tetragonal CdYbRb2As2 (#115) | r2SCAN+rVV10 | gap slope with pressure 30.3 meV/GPa | calculated gap slope with log volume -0.84 eV | calculated least direct gap slope with log volume -0.96 eV | hydrostatic bulk modulus 27.8 GPa
Ruddlesden–Popper TiNdNaO4 (#129) | DFT-r2SCAN (remark: 4f levels left out) | gap slope with pressure 23.8 meV/GPa | calculated gap slope with log volume -2.98 eV | calculated least direct gap slope with log volume -3.50 eV | hydrostatic bulk modulus 125 GPa
C10H6CdN12 (I41/amd) | r2SCAN+rVV10 | gap slope with pressure -85.4 meV/GPa | calculated gap slope with log volume 2.19 eV | calculated least direct gap slope with log volume 2.21 eV | hydrostatic bulk modulus 25.6 GPa
triclinic C24H28Co2 (#2) | r2SCAN+rVV10 | gap slope with pressure -4.4 meV/GPa | calculated gap slope with log volume 0.05 eV | calculated least direct gap slope with log volume 0.09 eV | hydrostatic bulk modulus 10.9 GPa
triclinic La2(HPO3)3·2H2O (#2) | DFT-r2SCAN | gap slope with pressure 101 meV/GPa | calculated gap slope with log volume -4.20 eV | calculated least direct gap slope with log volume -4.34 eV | hydrostatic bulk modulus 41.6 GPa
rhombohedral MgTiMoP3O12 (#161) | r2SCAN+U | gap slope with pressure -1.5 meV/GPa | calculated gap slope with log volume 0.19 eV | calculated least direct gap slope with log volume 0.19 eV | log moment slope with log volume 0.04 | hydrostatic bulk modulus 128 GPa
Y3CuSiS7 (P63) | DFT-r2SCAN | gap slope with pressure -26.8 meV/GPa | calculated gap slope with log volume 1.95 eV | calculated least direct gap slope with log volume 1.47 eV | hydrostatic bulk modulus 72.5 GPa
trigonal ZnBa3Sb2O9 (#164) | DFT-r2SCAN | gap slope with pressure 58.4 meV/GPa | calculated gap slope with log volume -8.16 eV | calculated least direct gap slope with log volume -8.01 eV | hydrostatic bulk modulus 140 GPa
SrMnIrO6 (P312) | r2SCAN+U | gap slope with pressure -2.4 meV/GPa | calculated gap slope with log volume 0.24 eV | calculated least direct gap slope with log volume 0.11 eV | log moment slope with log volume 0.35 | hydrostatic bulk modulus 100 GPa
KTP-type KCrPO4F | r2SCAN+U | gap slope with pressure 37.6 meV/GPa | calculated gap slope with log volume -3.27 eV | calculated least direct gap slope with log volume -3.45 eV | log moment slope with log volume 0.06 | hydrostatic bulk modulus 86.9 GPa
triclinic In2SiS3 (#2) | r2SCAN+rVV10 | gap slope with pressure -214 meV/GPa | calculated gap slope with log volume 3.81 eV | calculated least direct gap slope with log volume 3.65 eV | hydrostatic bulk modulus 17.8 GPa
triclinic RuY6I10 (#2) | r2SCAN+rVV10 | gap slope with pressure -58.4 meV/GPa | calculated gap slope with log volume 1.20 eV | calculated least direct gap slope with log volume 0.99 eV | hydrostatic bulk modulus 20.6 GPa